Calculated properties

formula & system & theory & remark & result \\
\hline
the transition state of the gas-phase reaction HfCl4 + SiH(NH2)3 → HfHCl3 + SiCl(NH2)3 & singlet path; second reactant: a molecular model of a hydride on nitride; surface modeled: silicon nitride & ωB97X-D3(BJ) & another of the model's groups binds in the highest saddle, which may lie too low & r_Si–Cl (forming bond) 2.12 angstrom; Mayer bond order (MBO) of the Si–Cl bond being formed 0.93 \\
second transition state in the aqueous cleavage of the Si-Cl bond of Si(OH)3-Cl by water & 3 further explicit waters, in pure water, associative path; at this point: Si-Cl breaks & B3LYP-D4/C-PCM & - & Si–Cl(leaving group) distance 2.668 angstrom; magnitude of the imaginary frequency ν‡ 96 cm^-1 \\
gas-phase ligand-exchange reaction SiCl$_{4}$ + Zn(C$_{2}$H$_{5}$)$_{2}$ → SiCl$_{3}$CH$_{2}$CH$_{3}$ + Zn(C$_{2}$H$_{5}$)Cl & - & ωB97X-D3(BJ) & - & length of the reacting Si–Cl bond in the first reactant 2.02 angstrom; Mayer bond order of the reacting Si-Cl bond in the first reactant 1.25; Hirshfeld charge of Si in the first reactant 0.34 e; separation between the Zn and C atoms of the second reactant's reacting bond 1.96 angstrom; MBO(Zn–C) for the reacting bond in the second reactant 0.97; charge on the zinc centre in the second reactant by Hirshfeld partitioning 0.48 e \\
gas-phase reaction SiCl3(CH2CH2CH3) + Si(OCH3)(OSiH3)3 → Si(OSiH3)3(OSiCl2(CH2CH2CH3)) + CH3Cl & second reactant: a molecular model of a methoxy group; surface modeled: silica & ωB97X-D3(BJ) & - & length of the reacting Si–Cl bond in the first reactant 2.04 angstrom; Mayer bond order of the reacting Si-Cl bond in the first reactant 1.20; Hirshfeld charge of Si in the first reactant 0.36 e; separation between the C and O atoms of the second reactant's reacting bond 1.42 angstrom; MBO(C–O) for the reacting bond in the second reactant 0.87; charge on the carbon centre in the second reactant by Hirshfeld partitioning -0.02 e \\
transition state for the gas-phase reaction of SiCl$_{3}$(CH$_{2}$CH$_{2}$CH$_{3}$) with Si(OOH)(OSiH$_{3}$)$_{3}$ to give Si(OSiH$_{3}$)$_{3}$(OOSiCl$_{2}$(CH$_{2}$CH$_{2}$CH$_{3}$)) and HCl & singlet path; second reactant: a molecular model of a hydroperoxide; surface modeled: silica & ωB97X-D3(BJ) & - & bond-breaking Si···Cl distance 2.55 angstrom; Mayer bond order (MBO) of the Si–Cl bond being broken 0.53; bond-breaking H···O distance 1.05 angstrom; Mayer bond order (MBO) of the H–O bond being broken 0.67; r_Si–O (forming bond) 1.83 angstrom; Mayer bond order (MBO) of the Si–O bond being formed 0.74 \\
transition state (TS) of SiCl(CH$_{3}$)$_{3}$(g) + Si(CH$_{3}$)(OSiH$_{3}$)$_{3}$(g) → Si(CH$_{3}$)$_{4}$(g) + SiCl(OSiH$_{3}$)$_{3}$(g) & singlet path, step 2 of 2; second reactant: a molecular model of a methyl; surface modeled: a low-k organosilicate & ωB97X-D3(BJ) & another of the model's groups binds in the highest saddle, which may lie too low & Si–Cl separation for the bond created by the reaction 2.55 angstrom; Mayer bond order of the Si–Cl bond formed in the reaction 0.52 \\
transition state (TS) of HfCl$_{4}$(g) + SiH(OSiH$_{3}$)$_{3}$(g) → HfHCl$_{3}$(g) + SiCl(OSiH$_{3}$)$_{3}$(g) & singlet path; second reactant: a molecular model of a hydride; surface modeled: silica & ωB97X-D3(BJ) & another of the model's groups binds in the highest saddle, which may lie too low & r_Si–Cl (forming bond) 2.32 angstrom; Mayer bond order (MBO) of the Si–Cl bond being formed 0.66 \\
gaseous SiCl2(SMe2)⁺ & doublet, cation of: dichloro(dimethyl sulfide)silicon & ωB97X-D3(BJ) & - & Si–Cl distance (center to ligand) 2.005 angstrom; Si–S distance 2.245 angstrom; Cl–Si–Cl valence angle 114 degrees; θ$_{min}$(Cl–Si–S) 102 degrees; maximum Cl-Si-S angle 106 degrees \\
the second transition state in the aqueous cleavage of the Si-Cl bond of SiCl(OH)2-Cl by HF2⁻ & 3 further explicit waters, etchant at 1 mol/L, associative path; at this point: Si-Cl breaks & B3LYP-D4/C-PCM & - & Si–Cl(leaving group) distance 2.662 angstrom; magnitude of the imaginary frequency ν‡ 130 cm^-1 \\
post-reactive complex for RhCl(CO)$_{2}$ + Si$_{2}$H$_{6}$ → RhH(CO)$_{2}$ + SiH$_{3}$SiH$_{2}$Cl (ligand exchange, gas phase) & spin-zero state & ωB97X-D3(BJ) & - & Si–Cl separation for the bond created by the reaction 2.08 angstrom; Mayer bond order of the Si–Cl bond formed in the reaction 1.06 \\
Si(OH)$_{3}$-Cl dissolved in H2O & prior to attack on the bond marked by the dash & B3LYP-D4/C-PCM & - & Si–Cl(leaving group) distance 2.074 angstrom \\
gaseous SiCl4(PH3) & - & PBE0-D3(BJ) & - & Si-L bond length (L bound through Cl) 2.023 angstrom; Si-L bond length (L bound through P) 4.159 angstrom; intrinsic atomic orbital charge on the central Si 1.13 e; q(Si) of the central atom from Bader analysis 2.96 e \\
gaseous SiCl2(OMe)⁺ & singlet, cation of: dichloro(methoxo)silicon & ωB97X-D3(BJ) & - & Si–Cl distance (center to ligand) 1.952 angstrom; Si–O distance 1.551 angstrom; Cl–Si–Cl valence angle 120 degrees; θ$_{min}$(Cl–Si–O) 118 degrees; maximum Cl-Si-O angle 122 degrees \\
reactant complex of the gas-phase oxidative addition Ru(C2H5)Cp(CO) + SiH2Cl2 → Ru(SiH2Cl)(C2H5)CpCl(CO) & spin-zero state & ωB97X-D3(BJ) & - & Si-Cl bond length (bond that breaks during the reaction) 2.08 angstrom; Si-Cl Mayer bond order (bond broken by the reaction) 1.08; Ru–Si separation for the bond created by the reaction 2.31 angstrom; Mayer bond order of the Ru–Si bond formed in the reaction 0.85; Ru–Cl separation for the bond created by the reaction 3.60 angstrom; Mayer bond order of the Ru–Cl bond formed in the reaction 0.04 \\
TS of the ligand exchange HfCl$_{4}$(g) + Si$_{2}$H$_{6}$(g) → HfHCl$_{3}$(g) + SiH$_{3}$SiH$_{2}$Cl(g) & singlet pathway & ωB97X-D3(BJ) & - & r_Si–Cl (forming bond) 2.27 angstrom; Mayer bond order (MBO) of the Si–Cl bond being formed 0.73 \\
gas-phase ligand-exchange reaction SiH$_{3}$N(CH$_{3}$)$_{2}$ + BCl$_{3}$ → SiH$_{2}$ClN(CH$_{3}$)$_{2}$ + BHCl$_{2}$ & - & ωB97X-D3(BJ) & - & length of the newly formed Si–Cl bond in the first product 2.07 angstrom; Mayer bond order of the first product's new silicon–chlorine bond 1.11; Hirshfeld charge q(Si) in the first product 0.36 e; r_B–H (new bond in product 2) 1.19 angstrom; Mayer bond order between the newly bonded B and H atoms in the second product 0.98; Hirshfeld charge on B in the second product 0.16 e \\